(2×2)-O/Ru(0001) (0.25 ML, hcp hollow), surface Ru atom (bonded to 2 H and 9 Ru; 1.2 Å below the adsorbate-free surface's top heavy atom) beside intact adsorbed H2, coverage 0.99 per nm²; PBEsol ΔSCF on r2SCAN+rVV10 geometries (remark: partly dissociated, with a bond stretched by over 18%); BE(Ru 3d5/2) relative to the Fermi edge with single-line experimental calibration 279.69 eV; Ru 3d5/2 chemical shift referenced to the substrate's own Ru 3d5/2 line -0.30 eV
aqueous conversion of [LaF(H2O)8]²⁺ (tricapped trigonal prismatic, singlet) to [LaF(H2O)7]²⁺ (dodecahedral, singlet), balanced by liquid water; ωB97M-V/SMD//B3LYP-D4 with 12 explicit outer waters and a learned potential's vibrations (remark: not checked against measurements; unsure by about 10 kJ/mol); standard Gibbs free energy change at 25 °C 30.0 kJ mol⁻¹
layered hexagonal (held flat) AlN with Lu on 8.33% of the cation sites, clamped to the wurtzite phase's (0001) plane at +3% biaxial strain, one quasi-random Al44Lu4N48 cell; LDA (remark: not checked against measurements); a 3.234 Å; c-axis length 4.280 Å
the aqueous cleavage of the Ga-Sb bond of GaCl2(H2O)-SbH2 (a cluster model of GaSb) by HBr, 3 further explicit waters, etchant at 1 mol/L, its parts already together, a path on which the metal first binds the new group; ωB97M-V/SMD//B3LYP-D4 (remark: this method missed its lab check; the metal has fewer neighbors than in many solids, so may react far more easily than its film; the metal may hold too few waters; ωB97M-V's barriers on metals are below measured ones); gas-phase electronic contribution to the activation free energy at 25 °C 66.6 kJ mol⁻¹; continuum solvation component of the Gibbs free energy barrier at 25 °C 16.2 kJ mol⁻¹; zero-point component ΔE_ZPE of the Gibbs activation energy at 25 °C -11.9 kJ mol⁻¹; thermal enthalpy contribution to the Gibbs free energy of activation at 25 °C -1.4 kJ mol⁻¹; −TΔS‡ at 25 °C 3.3 kJ mol⁻¹
AlN(11-20) clean surface, reaction In(CH3)3(g) → In(CH3)2* + CH3* (dissociative adsorption; In(CH3)2 goes to the N atom and CH3 to the Al atom) at two bonded surface atoms (bare Al and bare N), 1.07 nm² cell; rev-vdW-DF2//r2SCAN+rVV10 (remark: not checked against measurements); pre-reaction adsorption energy, negative when bound -1.94 eV
gaseous Al(iPr)Cl2⁻, doublet, anion of: dichloro(isopropyl)aluminium; ωB97X-D3(BJ); net Hirshfeld charge on the Al atom 0.11 e; isopropyl Hirshfeld charge -0.38 e; Hirshfeld (stockholder) charge of each Cl atom -0.37 e; Hirshfeld spin population on the Al atom 0.74; Hirshfeld spin population on the isopropyl ligand 0.12; Hirshfeld spin density on each chlorine atom 0.07
Al (space group Fm-3m), Cu-Ti pair (Cu on Al's site and Ti on Al's site), 108-site supercell, 4.03 Å apart, on lattice sites 3.99 Å apart, sharing 4 host neighbours; r2SCAN; shortest Ti-Al interatomic distance 2.80 Å; displacement of Ti from the ideal lattice site 0.00 Å
bare Mo(110) surface, Ru atom (in O2Ru; bonded to 2 O, and to 4 Mo of the surface) of reacted RuO4 (split into ORu (on Mo) and 3 × O (on Mo)), coverage 0.89 per nm²; r2SCAN ΔSCF on r2SCAN+rVV10 geometries (remark: its lab check passed, but had no case like this; its calibration, in a metal, may not carry over; other products may be lower; less sure for a transition metal in a compound); BE(Ru 3d5/2) relative to the Fermi edge with single-line experimental calibration 279.24 eV
ZnO (wurtzite), Na content 8.33% and In content 8.33% of cation sites, stress-free, one quasi-random Zn40Na4In4O48 cell; r2SCAN (remark: not checked against measurements); square of the thickness-mode electromechanical coupling factor kt 10.5 %
the reaction SiH3N(CH3)2* → SiH2N(CH3)2* + H* on Si-terminated tetragonal WSi2(112); harmonic transition-state theory on RPBE//rev-vdW-DF2 (remark: the saddle has no imaginary mode on a rigid slab); log10(k1/s⁻¹), forward step, T = 200 °C 8.5; log10(k1/s⁻¹), forward step, T = 300 °C 9.1; log10(k1/s⁻¹), forward step, T = 400 °C 9.5; log10 of the backward rate constant in site⁻¹ s⁻¹ at 300 °C and unit coverages -0.4; log10 of the reaction probability per gas-surface collision at 300 °C -7.6
gas-phase dissociative ionization e⁻ + SnMe(OMe)3 → Sn(OMe)3⁺ + CH3 + 2 e⁻; r2SCAN-D4//ωB97X-D3(BJ) (remark: not checked against measurements); thermodynamic threshold (T = 0 K) 10.18 eV
one adsorbed Mg atom on an Co(0001) substrate; r2SCAN+rVV10 (remark: this method missed its lab check on barriers); adatom migration barrier for hopping in the most favourable direction 0.056 eV
gas-phase reaction MoO2Cl2(thf) → MoO2Cl2 + THF, thf: tetrahydrofuran; a collision-limit estimate on ωB97M-V//PBE0-D3(BJ) (remark: not checked against measurements); upper bound on log10(k∞/s⁻¹) at 200 °C 12.5
low-density amorphous InGaZnO₄ (5.24 g/cm³), In atom (bonded to 5 O at 2.09 to 2.17 Å), defect-free, quenched sample 3; HSE06 on r2SCAN geometries (remark: such values missed their lab check, which had only other elements; a learned potential made the glass); C_Q (e²qQ/h) of ¹¹⁵In 261 MHz
the reaction CCHCHC* → CHCHC* + C* on Mo/Si-terminated tetragonal MoSi2(110); RPBE//rev-vdW-DF2 (remark: not checked against measurements); ΔrE for separately adsorbed species -0.03 eV
CN adsorbed on Al/Ir-terminated IrAl(110), 1.02 nm² cell; rev-vdW-DF2 (remark: at best metastable in rev-vdW-DF2; a forced packing, past saturation); Φ at 12.7 adsorbates per nm² 8.74 eV; average net Bader charge on each adsorbate at 12.7 nm^-2 -0.55 e